First-principles data

hydroxylated monoclinic HfO2(-111), with 2.3 terminal OH and 2.3 bridging OH per nm², surface Hf atom (bonded to 6 O, and to C of the adsorbate; 1.9 Å below the adsorbate-free surface's top heavy atom) beside intact adsorbed GaEt3, coverage 0.76 per nm² by r2SCAN on r2SCAN+rVV10 geometries → ground-state partial charge on Hf from Bader analysis 2.63 e, final-state partial charge on Hf from Bader analysis, including the charge of the core hole 2.75 e
α-cristobalite SiO2(101) with 4.9 Q³ silanols/nm², Hf atom (in C12H16HfN; bonded to N and 10 C, and to O of the surface) of the adsorbed product of the step O-Hf(MeCp)2(OMe)* + NH3 → O-Hf(MeCp)2(NH2)* + MeOH (earlier: Hf(MeCp)2Me(OMe) binds at O-H and loses Me as CH4), coverage 0.61 per nm² by r2SCAN on r2SCAN+rVV10 geometries (remark: the product may have lower forms) → ground-state partial charge on Hf from Bader analysis 2.29 e, final-state partial charge on Hf from Bader analysis, including the charge of the core hole 2.23 e, extra electrons in the adsorbate's Bader volumes with the core hole relative to the ground state (overestimate of charge transfer) 0.18